Computed values

atomic H adsorbed on Ru(10-15) precovered with 1.2 dmpd per nm², 1.69 nm² cell, dmpd: 2,4-dimethylpentadienyl; r2SCAN+rVV10//rev-vdW-DF2 (remark: the same calculation in rev-vdW-DF2 missed its lab check on clean surfaces; the clean surface's cell may differ in width); ΔΔE_ads vs. clean surface (positive = weaker binding) 0.00 eV
NH<sub>2</sub>NH* on hfac-precovered Rh(211) (1.7 hfac/nm²), 1.78 nm² cell, hfac: hexafluoroacetylacetonate; RPBE//rev-vdW-DF2 (remark: the same calculation in rev-vdW-DF2 missed its lab check on clean surfaces; the layer rearranges into a higher form than its reference, and a lower one may exist; the layer has a lower arrangement that the search missed; the search may have missed a lower arrangement of the layer; the clean surface's cell may differ in width); ΔΔE_ads vs. clean surface (positive = weaker binding) 0.33 eV